Simulation summary

We ran HSE06 on Mg$_4$NiRh (Cmmm) (-1% biaxial strain in the (010) plane) and found that its theoretical band gap is 0.0 eV.

We ran mBEEF on W2AlC (P63/mmc) and found that its theoretical band gap is 0.0 eV.